{"formula": "K₂MnF₅", "sg": "P1̄", "experimental value": "K2MnF5 (phase not stated): density 2.985 g/cm³ (298 K)", "xc": "r2SCAN+U+rVV10", "calculated density [g cm⁻³]": 3.05, "formation energy ΔEcp relative to the most competing phases [meV per atom]": 14}
{"formula": "V6WRe", "sg": "P4/mmm", "xc": "DFT-r2SCAN", "calculated density [g cm⁻³]": 10.27, "cohesive energy [eV per atom]": 5.62, "density of states at the Fermi energy [per eV per atom]": 1.17}
{"formula": "V₆Ge₂C", "sg": "P6̄2m", "xc": "DFT-r2SCAN", "calculated density [g cm⁻³]": 6.86, "cohesive energy [eV per atom]": 5.25, "density of states at the Fermi energy [per eV per atom]": 0.59}
{"formula": "MnFePt₂", "sg": "P4/mmm", "xc": "DFT-PBE", "calculated density [g cm⁻³]": 14.55, "formation energy ΔEcp relative to the most competing phases [meV per atom]": 13, "cohesive energy [eV per atom]": 5.31, "density of states at the Fermi energy [per eV per atom]": 0.55}
{"formula": "ThPb", "sg": "Pnma", "experimental value": "ThPb (tetragonal, related to α-ThSi2, I41/amd): density 12.51 g/cm³ (X-ray density, X-ray powder diffraction)", "xc": "DFT-r2SCAN", "calculated density [g cm⁻³]": 11.47, "formation energy ΔEcp relative to the most competing phases [meV per atom]": 55, "cohesive energy [eV per atom]": 4.81, "density of states at the Fermi energy [per eV per atom]": 0.39}
{"formula": "white tin (Sn)", "experimental value": "density 7.31 g/cm³ (white, tetragonal, 298 K), cohesive energy 3.1 eV per atom (β (body-centered tetragonal))", "xc": "DFT-r2SCAN", "calculated density [g cm⁻³]": 7.15, "formation energy ΔEcp relative to the most competing phases [meV per atom]": 126, "cohesive energy [eV per atom]": 3.13, "density of states at the Fermi energy [per eV per atom]": 0.44}
{"formula": "Nb₂Br₇F₃", "sg": "P1̄", "xc": "r2SCAN+rVV10", "calculated density [g cm⁻³]": 3.78, "formation energy ΔEcp relative to the most competing phases [meV per atom]": 18, "cohesive energy [eV per atom]": 3.91}
{"formula": "TlAgTe", "sg": "Pnma", "xc": "DFT-PBE", "calculated density [g cm⁻³]": 8.38, "formation energy ΔEcp relative to the most competing phases [meV per atom]": -13, "cohesive energy [eV per atom]": 2.53}